First-principles data

* SnPbCl2I2 [P-1, triclinic]: rVV10 (remark: doubtful: it relaxed to a cell whose proportions differ from the given one's by over 8%) longitudinal speed of sound in a polycrystal 2.324 km/s, transverse speed of sound in a polycrystal 1.016 km/s, elastic Debye temperature 103.9 K
* Ba2Ga4Se3STe4 [Pm, monoclinic]: DFT (PBEsol) longitudinal speed of sound in a polycrystal 3.087 km/s, transverse speed of sound in a polycrystal 1.761 km/s, elastic Debye temperature 185.3 K